First-principles data

With HSE06, we obtain for O_i close to the Si(110)–SiO2 boundary (0.7 Å into the Si from interface 1, bonded to 2 Si at charge 0) (remark: one site in one model; shallow levels aren't counted) a stable charge across the gap of Si of 0.00 e.
Calculations on a Ga atom (neighbours O at 1.80, 1.83 and 1.89 Å; nearest metal Ga at 2.74 Å; 1.8 Å from the defect) with the most spin in its sphere at an O vacancy holding one H (charge 0; as H on metal; the missing O was bonded to 3 Ga; nearest metals Ga at 1.6 Å, Ga at 1.8 Å, Ga at 2.0 Å, Ga at 3.5 Å and Ga at 3.5 Å) in Ga-Zn-O in the amorphous phase (Ga:Zn at. ratio 5:1) with LAK on r2SCAN geometries (remark: not checked against measurements; a learned potential made the glass; the structure isn't a minimum in HSE06; the isotropic part lacks core polarization; this form is never the stable one in HSE06) yield an isotropic ⁶⁹Ga hyperfine coupling of 1515 MHz, a principal ⁶⁹Ga hyperfine value (smallest in size) of 1439 MHz, a principal ⁶⁹Ga hyperfine value (middle in size) of 1443 MHz and a principal ⁶⁹Ga hyperfine value (largest in size) of 1662 MHz.
With B2GP-PLYP-D3(BJ)//ωB97X-D3(BJ), we obtain for dissociative ionization of gas-phase CuCl(OH2) by electron impact to give Cu(OH2)⁺ + Cl + 2e⁻ (remark: not checked against measurements) a thermochemical threshold energy at 0 K of 10.92 eV.
Calculations on [CrF(H2O)5]2+ in water (octahedral, S = 3/2) with ωB97M-V/SMD//B3LYP-D4 with no outer waters yield a HOMO energy of -11.586 eV, a LUMO energy (may be a diffuse state) of -0.147 eV, a continuum solvation energy of -1003.8 kJ/mol and a dipole moment (about the center of mass) of 9.66 D.
With HSE06 (partly with r2SCAN force constants) + T-matrix and Boltzmann transport, we obtain for Si at an interstitial site (Si_{i}) in zinc blende GaAs (1×10²⁰ cm⁻³ of defects in the +2 charge state, neglecting phonon-carrier scattering) (remark: the same calculation in r2SCAN missed its lab check on dopants that give free carriers; the defect's scattering is probably a little low; from a small supercell, whose images affect the defect strongly) a lattice thermal conductivity at 300 K (free paths limited by boundaries to 20 nm) of 5.29 W/(m K), a lattice thermal conductivity at 300 K (free paths limited by boundaries to 100 nm) of 10.3 W/(m K) and a lattice thermal conductivity at 300 K (free paths limited by boundaries to 1000 nm) of 19.6 W/(m K).
With r2SCAN+rVV10, we obtain for a free-standing (001) film of 8 cation layers cut from tetragonal (P42/nmc) HfO2 (indexed on a 3.6 × 3.6 × 5.2 Å cell, with 2 H2O taken up on each face per 25 Å² cell) (remark: not checked against measurements; it may have no barrier to the lower form; sensitive to the arrangement of H; only metastable; the k-mesh can miss a band edge) an ionisation energy (mean of both faces) of 6.47 eV, an electron affinity (mean of both faces) of 1.69 eV and a calculated band gap (counting any surface states) of 4.78 eV.
Calculations on O on C's site in 3C-SiC (space group F-43m) (in its lowest form at each charge) with HSE06 (remark: not checked against measurements) yield an isotropic principal value of the elastic dipole (positive if it expands the crystal) (charge +2, Fermi level at the valence band top) of -2.3 eV.
With r2SCAN+rVV10, we obtain for θ-TaN(0001), with a full layer of NH in the places of the next N (A = 0.89 nm² per cell) a work function of 2.92 eV.
With RPBE, we obtain for the Σ67 (776)[1-10] symmetric tilt grain boundary in bcc Ta (remark: the same calculation in r2SCAN missed its lab check; may depend on the cell's size) a grain boundary energy of 1.337 J/m².
Calculations on a C atom (bonded to 2 H, O and C; one of 4 alike) of intact adsorbed Ti(OEt)4 on low-cristobalite SiO2 (101) facet terminated by single silanols at 4.9/nm² (areal coverage of 0.61 per square nanometer) with HSE06 ΔSCF on r2SCAN+rVV10 geometries (remark: its lab check passed, but had no case like this) yield a core-level C 1s binding energy (from the vacuum level of the adsorbate-free surface, calibrated to one measured line) of 291.49 eV.
Calculations on a Zn atom (bonded to 4 O; to 5 O without the defect; 2.42 Å from the defect) at an O vacancy (charge +2; the missing O was bonded to 1 In, 2 Ga and 1 Zn; nearest metals Ga at 2.1 Å, In at 2.2 Å, Ga at 2.3 Å, Zn at 2.4 Å and Ga at 3.6 Å) in amorphous InGaZnO4 (cooled at 270 K/ps) with r2SCAN (remark: not checked against measurements; a learned potential made the glass; without the cell's charged background, about 0.2 eV higher per unit of positive charge; with the core hole its sign may differ) yield an initial-state Zn 1s binding-energy shift (relative to its element's mean in the defect-free film) of 0.36 eV and an initial-state Zn 1s binding-energy shift (relative to the same atom without the defect) of 0.57 eV.
With HSE06 (relaxed in HSE06), we obtain for self-trapped holes (a peroxide at charge +2) in amorphous In-Zn oxide (In:Zn = 1:1) (remark: a learned potential made the glass; not checked against measurements, and a related check on crystals missed; the sites that gave a value needn't be typical) a standard deviation over sites at the top of the valence band of the transition level (+2/+1) of 0.43 eV and a standard deviation over sites at the top of the valence band of the transition level above valence band (+2/+1) of 0.39 eV.
With r2SCAN+rVV10, we obtain for a free-standing (112) slab of tetragonal (P42/nmc) ZrO2 with 8 cation layers (hkl in the 3.6 × 3.6 × 5.2 Å cell setting, 1×2 surface supercell, pristine surfaces) (remark: not checked against measurements; it may have no barrier to the lower form; only metastable) a mean cation Bader charge in cation layer 7 (counted from the face with the higher vacuum level) of 2.66 e and a mean cation Bader charge in cation layer 8 (counted from the face with the higher vacuum level) of 2.60 e.
With harmonic transition-state theory on rev-vdW-DF2, we obtain for the reaction MoO(Cp)* → MoO* + (Cp)* on Mo(110) (remark: this method missed its lab check on barriers) a log10 of the forward rate constant in s⁻¹ (200 °C) of 4.1, a log10 of the forward rate constant in s⁻¹ (300 °C) of 5.7, a log10 of the forward rate constant in s⁻¹ (400 °C) of 6.8 and a log10 of the backward rate constant in s⁻¹ (300 °C, per site at unit coverages) of 8.4.
With rev-vdW-DF2, we obtain for SiH2(ads) on W(110) (remark: this method missed its lab check) a formation energy (against SiH4(g) and H2(g)) of -1.97 eV.
With ωB97M-V/SMD//B3LYP-D4, we obtain for the second transition state in the aqueous cleavage of the Si-O bond of Si(OSiH3)F2-OSiH3 (a cluster model of SiO2) by NH2O⁻ (3 further explicit waters, etchant at 1 mol/L, associative path; at this point: Si-O forms) a Si-O Wiberg bond order (bond to the leaving group) of 0.59, an intrinsic atomic orbital charge on the central Si of 1.91 e, an intrinsic atomic orbital charge on the leaving O of -1.03 e and a Si-O Wiberg bond order (forming bond) of 0.11.
Calculations on a Zn atom (neighbours O at 1.98, 2.00, 2.09 and 2.33 Å; H at 1.67 Å; nearest metal Ga at 2.99 Å; 1.67 Å from the defect) at an O vacancy holding one H (charge -1; as H on metal; the missing O was bonded to 2 In, 1 Ga and 1 Zn; nearest metals Ga at 1.9 Å, Zn at 1.9 Å, In at 2.1 Å, In at 2.3 Å and In at 3.7 Å) in amorphous oxide with a metal composition of In:Ga:Zn = 3:1:2 with LAK ΔSCF on r2SCAN geometries (remark: not checked against measurements; a learned potential made the glass; metals trap two of the electrons, and in HSE06 such forms are almost never as stable as charge +1; without the cell's charged background, about 0.2 eV higher per unit of positive charge) yield a core-level Zn 2p binding-energy shift (relative to its element's mean in the defect-free film) of 0.25 eV.
Calculations on the gas-phase dissociation Ir(PMe3)⁻ → Ir⁻ + PMe3 with ωB97M-V//ωB97X-D3(BJ) (remark: not checked against measurements; unsure, as CCSD(T) disagrees; a ground state's spin is unsure; more diffuse functions might bind the anion more; the ion is at best metastable) yield a dissociation energy at 0 K of 0.99 eV.
With RPBE//rev-vdW-DF2, we obtain for the decomposition of surface-bound CH2CNCH2 to surface-bound CH2CN and CH2 on silicon-terminated NiSi2(111) (remark: not checked against measurements) a reaction energy (each species adsorbed separately) of -0.02 eV.
Calculations on TaCl5(ads) → TaCl4(ads) + Cl(ads) on Al-terminated Al3Ta(110) with harmonic transition-state theory on rev-vdW-DF2 (remark: this method missed its lab check on barriers; the program warned about an electronic state) yield a log10 of the forward rate constant in s⁻¹ (200 °C) of 9.7, a log10 of the forward rate constant in s⁻¹ (300 °C) of 10.3, a log10 of the forward rate constant in s⁻¹ (400 °C) of 10.6, a log10 of the backward rate constant in s⁻¹ (300 °C, per site at unit coverages) of 1.5 and a log10 of the reaction probability per collision from the gas (300 °C) of 0.0.
With TASK on r2SCAN geometries, we obtain for InP (F-43m) at a substitutional Se doping level of 7.3×10²⁰ cm⁻³ (P-site dopant fraction x = 3.7%) (periodic dopant array, charge state q = 0, cell fixed to the undoped r2SCAN+rVV10 lattice, no SOC) (remark: not checked against measurements; the Fermi level is uncertain; the sampled k-points may miss some valleys) a Fermi level above the conduction band edge of 0.802 eV.
Calculations on O3 adsorbate on OH/NH-terminated β-Si3N4(0001) (6.0 OH nm⁻², 6.0 NH nm⁻²) (non-dissociative adsorption, θ = 0.67 nm⁻²) with r2SCAN+rVV10 (remark: the gap nearly closes, so it's sensitive to the cell and method; the surface is metastable, as it has a lower form) yield a net Bader charge on the adsorbate of -0.03 e and a vacuum level shift on adsorption of -0.14 eV.
Calculations on F at an interstitial site (F_{i}) in diamond cubic Si (space group Fd-3m) (charge +1, C2 symmetry, local vibrational mode: the only one, an asymmetric Si-F-Si stretch) with RPBE at r2SCAN's lattice yield a harmonic wavenumber (64-site cell, one k-point) of 561 cm-1.
Calculations on gaseous Ru(OMe)⁻ (anion of: methoxoruthenium) with ωB97M-V//ωB97X-D3(BJ) (remark: a ground state's spin is unsure) yield a ground-state spin multiplicity of 5.